When AgAu$_{3}$S$_{2}$ (R$\bar{3}$m) is calculated with r2SCAN, the B$_{0}$ is 40 GPa. We ran r2SCAN on Hf$_{2}$Zr$_{8}$NiSb$_{5}$ (I422) and found that its B$_{0}$ is 124 GPa. We ran r2SCAN on Y$_{12}$Ni$_{6}$Bi (Im$\bar{3}$) and found that its B$_{0}$ is 59 GPa. We ran r2SCAN+rVV10 on stannite-type copper magnesium tin selenide and found that its B$_{0}$ is 62 GPa. When TaPt2 (Cmcm) is calculated with r2SCAN, the B$_{0}$ is 265 GPa. When BaZn$_{3}$Sn (I4mm) is calculated with r2SCAN, the B$_{0}$ is 50 GPa. When YGe$_{3}$ (Cmcm) is calculated with r2SCAN+rVV10, the B$_{0}$ is 83 GPa. When ScTaC (P-3m1) is calculated with r2SCAN+rVV10, the B$_{0}$ is 150 GPa. We ran r2SCAN on pyrochlore Mn$_{2}$Sc$_{2}$O$_{7}$ and found that its B$_{0}$ is 230 GPa. We ran r2SCAN on chalcopyrite silver aluminium telluride and found that its B$_{0}$ is 47 GPa. We ran r2SCAN on Pt$_{2}$Ga (Pmma) and found that its B$_{0}$ is 212 GPa. We ran r2SCAN+rVV10 on Sm2(CN2)3 (R-3c) and found that its B$_{0}$ is 81 GPa. We ran r2SCAN on Mo$_{2}$Ir$_{2}$PtB$_{5}$ (Amm2) and found that its B$_{0}$ is 296 GPa. We ran r2SCAN on Ir$_{2}$Ga (Pnma) and found that its B$_{0}$ is 278 GPa. We ran r2SCAN on CuAs2O6 (C2/m) and found that its B$_{0}$ is 156 GPa. We ran r2SCAN on TaFeB (P-62m) and found that its B$_{0}$ is 263 GPa. We ran r2SCAN on Sc$_{2}$VIr$_{5}$B$_{2}$ (P4/mbm) and found that its B$_{0}$ is 252 GPa. When Sr$_{3}$ScCrO$_{6}$ (R$\bar{3}$c) is calculated with r2SCAN, the B$_{0}$ is 123 GPa. We ran r2SCAN on BaCaTi2O6 (Fm-3m) and found that its B$_{0}$ is 187 GPa. When CuSn12Si16P3 (P1) is calculated with r2SCAN, the B$_{0}$ is 68 GPa. When CuZn$_{2}$AlSe$_{4}$ (I$\bar{4}$) is calculated with r2SCAN+rVV10, the B$_{0}$ is 71 GPa. We ran r2SCAN on indium gallium zinc oxide (ZnInGaO$_{4}$) (C2/m) and found that its B$_{0}$ is 176 GPa. We ran r2SCAN on AgIn2AsSe2 (I-4m2) and found that its B$_{0}$ is 52 GPa. When Ca$_{3}$InSn$_{3}$ (P$\bar{1}$) is calculated with r2SCAN+rVV10, the B$_{0}$ is 44 GPa. We ran r2SCAN on Hf$_{2}$TiO$_{6}$ (P2$_{1}$/c) and found that its B$_{0}$ is 199 GPa. When Mn2Fe (I4/mmm) is calculated with r2SCAN, the B$_{0}$ is 98 GPa. When Sc$_{4}$S (R$\bar{3}$m) is calculated with r2SCAN, the B$_{0}$ is 65 GPa. When Zn$_{3}$In$_{2}$Te$_{6}$ (C2) is calculated with r2SCAN+rVV10, the B$_{0}$ is 37 GPa. When Mg$_{3}$Ir$_{3}$Si$_{8}$ (F$\bar{4}$3m) is calculated with r2SCAN, the B$_{0}$ is 139 GPa. When elemental mercury (Hg) (P6/mmm) is calculated with r2SCAN, the B$_{0}$ is 20 GPa. In experiments on Hg (solid, R-3m), the bulk modulus is 38.2 GPa (solid, below room temperature). We ran r2SCAN+rVV10 on FeB-type YbCu and found that its B$_{0}$ is 56 GPa. When Ni$_{2}$Pt$_{3}$ (I4/mmm) is calculated with r2SCAN, the B$_{0}$ is 240 GPa.